{"compound": "Sr6In2O", "space_group": "Fm-3m", "system": "-1% uniaxial strain along [111]", "method": "HSE06", "average volume per atom [Å³ per atom]": 34.0}
{"compound": "Hf2S", "space_group": "No. 194", "system": "-1.6% axial strain in the [1-100] direction", "method": "MACE-MPA-0 (machine-learned potential)", "average volume per atom [Å³ per atom]": 19.5}